r²SCAN gives Ni₅PdS₄ (C2) (spin-orbit: if heavy) a r2SCAN resistivity of a square wire of width 8 nm at 300 K, including any spin-orbit correction of 59.2 μΩ cm. Boltzmann equation in r2SCAN+rVV10 predicts that In₄Te₂S (P2₁2₁2) has an average relative linewidth ⟨Γ/ω⟩ at 300 K from the r2SCAN phonon Boltzmann equation of 8.50 %. r²SCAN gives Tl₃VO₄ (Imm2) a shear elastic modulus of 11 GPa and an elastic modulus of 30 GPa. optB86b-vdW predicts that Ta₂BS₂ (P6₃/mmc) has a magnetic moment per atom of 0.0 μB/atom. HSE06 gives HfTiO₄ (P2/c) a magnetic moment per atom of 0.0 μB/atom. r2SCAN+rVV10 predicts that the (101) facet of InGa₃Se₄ (Pnma) (another cut) has a specific surface energy of 0.4 J m-2. r²SCAN predicts that the (001) facet of BC₂P (Pna2₁) has a specific surface energy of 2.9 J m-2. r²SCAN predicts that AlGeTaO₆ (P4₂nm) has a shear elastic modulus of 140 GPa and an elastic modulus of 353 GPa. PBEsol predicts that ZrSn2O6 (Cmmm) has a magnetic moment per atom of 0.0 μB/atom. a photodiode's simulation (drift-diffusion, with HSE06's gap and AMSET on r2SCAN's bands) predicts that Sr₃W₂O₉ (C2/c) has a photodetector bandwidth of 0.51 GHz, a bandwidth-efficiency product (BEP) of 0.51 GHz, a photodiode saturation current density of 160.3 A/cm² and a quantum efficiency under 248 nm illumination of 100 %. r²SCAN gives CdMnS2 (P3m1) (temperature: 300) a fractional four-phonon contribution to the inverse lifetime of heat-carrying phonons at 300 K from Boltzmann transport theory at the r2SCAN level of 25.6 % and a phonon mean free path at which the normalized cumulative κ_L reaches 0.5 (BTE with r2SCAN, T = 300 K) of 99.4 nm. HSE06 with spin-orbit coupling where it matters, at 300 K predicts that Sr₂CaSn₆N₆ (R-3) (carriers: holes) has a hole density-of-states effective mass (HSE06) of 1.06 m_e. r2SCAN+rVV10 predicts that SnSb₂Te₄ (R-3m) has a bulk modulus of 34 GPa. HSE06 gives PtBP (Cmc2₁) (no spin) a formation energy per atom of 0.0 eV atom⁻¹. r²SCAN predicts that the (001) facet of MoTc₄Si₃ (Cmcm) has a WF of 4.2 eV. PBEsol predicts that the (101) facet of Ca₂TcC₂ (Pnma) has a specific surface energy of 1.1 J m-2. the Bethe-Salpeter equation for an X-ray absorption spectrum (on r2SCAN's bands) predicts that (NOF₂)(BF₄) (P1) has a BSE absorption cross-section at the first O K-edge peak of 5.23 Mb. r2SCAN, for the best-conducting or the mean polarisation predicts that Ca₃ErO₄ (Pm-3m) has a photon energy at which the interband ε_2 reaches 1 for the best-conducting or the mean polarization of 1.10 eV and an E_pl of the lowest plasmon mode (best-conducting or average polarization) of 2.37 eV. GW (G0W0@r2SCAN) gives Nb₂MoO₈ (Cmm2) (start: r²SCAN) a calculated VBM–CBM gap of 3.0 eV. r²SCAN predicts that Ca₂TeF₂ (P-3m1) has a static ε_r of 11. AMSET without the carriers' screening of phonons (r2SCAN's bands fitted to HSE06's, with spin-orbit coupling) predicts that MgCdSb₂ (P2₁2₁2₁) (temperature: 900, bands: hse06, carriers: holes, doping: 19) has a p-type Seebeck coefficient S (10¹⁹ cm⁻³, 900 K, AMSET) of 377 μV/K, a peak thermoelectric power factor (PF) for holes calculated with AMSET at 900 K of 20.5 μW/(cm K²), a maximum p-type power factor along the best axis at 900 K from AMSET of 25.1 μW/(cm K²), a ratio of the maximum p-type power factor along the best axis to the worst-axis power factor at the same carrier concentration (AMSET, 900 K) of 1.6 and a ZT_max (p-type, T = 900 K, κ_ph assumed) of 1.10. r²SCAN gives ZnSc₈Ti₉N₁₈ (C2/m) a T_vis (daylight, 10 nm thick film) of 68 %, a 633 nm reflectivity of 13 %, a difference in reflectivity between polarization directions at a wavelength of 633 nm of 11 points, an avg. imaginary dielectric constant from band-to-band transitions (800–2500 nm) of 5.6, an average C_abs/V of a small sphere in water (λ = 700–1350 nm) of 22.9 μm² per μm³ and an average C_abs/V of a small sphere in water (λ = 400–700 nm) of 15.0 μm² per μm³. r²SCAN predicts that CuB₄As₃S₂ (I-4m2) has a shear elastic modulus of 99 GPa and an elastic modulus of 237 GPa. Boltzmann equation in PET-MAD, on a structure that the potential relaxed and DFT didn't predicts that NaLaZn₂As₂O (P4/nmm) (temperature: 300) has a ratio of coherences' conductivity κ_C to total lattice thermal conductivity at 300 K (Boltzmann equation, machine-learned force field) of 5.60 %, a 4-phonon scattering normalised by total scattering for heat-transporting modes at 300 K (phonon Boltzmann equation, MLFF) of 7.5 %, a Λ_50 at 300 K (phonon BTE, MLIP) of 12.9 nm, a κ_L along a at 300 K (MLIP, BTE) of 4.50 W/(m K), a BTE-calculated LTC along the b axis at 300 K using a machine-learning force field (MLFF) of 4.50 W/(m K) and a c-axis phonon thermal conductivity κ_ph at T = 300 K (Boltzmann transport equation, MLFF) of 1.27 W/(m K). AMSET without the carriers' screening of phonons (r2SCAN's bands fitted to HSE06's, with spin-orbit coupling) predicts that InGaTe₂ (Pm) has an electron mobility at 600 K (AMSET) of 123 cm²/Vs, a S (AMSET, n_e = 10¹⁹ cm⁻³, T = 600 K) of -313 μV/K, an electron drift mobility along the second-best axis at T = 600 K from AMSET of 119 cm²/Vs, a polar optical phonon scattering rate of electrons in the pure crystal at 600 K of 44.8 per ps, a POP share of the total electron scattering rate at 600 K (pure crystal) of 88 % and a σ (AMSET, n_e = 10¹⁹ cm⁻³, T = 600 K) of 147 S/cm. r2SCAN+rVV10 gives RhTa₅O₁₀F₈ (P-1) a magnetic moment per atom of 0.0 μB/atom. r²SCAN gives the (11-20) facet of K₃Zn₇InSn₆Sb₁₀ (R3c) a specific surface energy of 0.3 J m-2. r²SCAN gives CoO2 (Pnnm) a maximum magnetic moment on an individual atom of 0.55 μ_B, a J_s of 0.46 T, a Fermi-level spin polarization magnitude of 100 % and a lowest energy among non-FM spin configurations, referenced to FM of 77 meV per magnetic atom. a learned potential, on a structure that the potential relaxed and DFT didn't gives SrAs₄ (P4₁2₁2) a V_MLIP (MLIP-relaxed geometry, not DFT-relaxed) of 29.19 Å^3/atom, an E_f (MLIP energy and geometry, not DFT-relaxed) of -0.450 eV atom⁻¹ and a ML-potential decomposition energy (negative if stable, structure relaxed by the potential and not by DFT) of 119 meV per atom. r²SCAN gives Sc₂S₃ (C2/m) (temperature: 300) a c-axis lattice thermal conductivity at 300 K from the Boltzmann transport equation with r2SCAN of 4.51 W/(m K). r2SCANh gives BaLaNb₂O₃N₃ (Pmc2₁) a calculated E_g (direct) of 2.47 eV, a calculated fundamental gap including spin–orbit effects of 2.44 eV, a density ρ of 6.67 g/cc and a formation energy ΔE_cp relative to the most competing phases of 6 meV per atom. r²SCAN predicts that Ba7Ru2O12 (P21) has a magnetic moment per atom of 0.0 μB/atom.